DFT results

Q: What does DFT-r2SCAN give for RuTiYO6 in P21/c?
A: The volume is 11.4 Å³/atom.

Q: What does DFT-r2SCAN give for Ge3SiO8 in Pmmm?
A: The calculated band gap is 3.19 eV.

Q: What does DFT-PBEsol give for Zn2Rb2P2Cl(105) surface in I4/mmm?
A: The work function is 3.97 eV.

Q: What does DFT-HSE06 give for Al4GaN5 in R3m?
A: The calculated least direct gap is 4.20 eV, the calculated band gap with spin-orbit coupling is 3.85 eV, the density is 3.88 g/cm³ and the energy above competing phases is 27 meV/atom.

Q: What does isotropic Eliashberg theory in r2SCAN give for LaB in Cmcm (spin-orbit: if heavy)?
A: The superconducting temperature by isotropic Eliashberg theory is 1.8 K.

Q: What does DFT-r2SCAN give for K2GeH2 in P-1?
A: The volume is 30.2 Å³/atom.

Q: What does DFT-r2SCAN give for the (111) surface of Na2ZnSn4Ge in Cc (remark: may be polar)?
A: The surface energy is 0.56 J/m2.

Task: estimate the DFT-PBEsol result for Ti3Al8N12 in P31m.
Answer: net magnetic moment 0.00 μB/atom

Task: estimate the r2SCAN+rVV10 result for CdHgO2 in C2/m.
Answer: bulk modulus 69 GPa

Q: What does DFT-r2SCAN give for SrCaMgPd2 in Pnma?
A: The shear modulus is 20 GPa and the Young's modulus is 54 GPa.

Task: estimate the DFT-r2SCAN result for RhNaGeO4 in P4122.
Answer: density 5.52 g/cm³, energy above competing phases -6 meV/atom and cohesive energy 4.67 eV/atom

Task: estimate the DFT-r2SCAN result for the (112) surface of bismuth oxytelluride (Bi2O2Te) in I4/mmm.
Answer: ionization energy 4.69 eV